formula  symmetry  case  functional  result
FeIrN₄  No. 18  -  OFR2  density of states within about 0.4 eV of the Fermi level 0.388 states/eV per atom
Ta₃W₁₃  No. 38  pressure: 10 GPa  DFT-r2SCAN  longest distance from Ta to its first shell of neighbours 2.769 Å; change in volume -3.135 %